* low-density amorphous InGaZnO4 (4.75 g/cm³), In atom (bonded to 5 O; 3.09 Å from the defect) at an O vacancy (charge 0; the missing O was bonded to 1 Ga and 2 Zn; nearest metals Ga at 1.5 Å, Zn at 1.7 Å, Zn at 2.8 Å, In at 3.1 Å and Ga at 3.6 Å): r2SCAN meta-GGA (remark: not checked against measurements; a learned potential made the glass; with the core hole its sign may differ) initial-state In 1s core-level binding energy shift relative to the In average in the defect-free film 0.04 eV, initial-state chemical shift of the In 1s XPS binding energy from the same atom's defect-free value -0.04 eV